Computed values

an extra C atom in amorphous W64B20N16 (mean over cells, at the highest saddle of the easiest endless path) was studied in r2SCAN meta-GGA (remark: a learned potential made the glass), where its d_min(C–host) equals 1.73 Å and its CN(C) equals 4.7.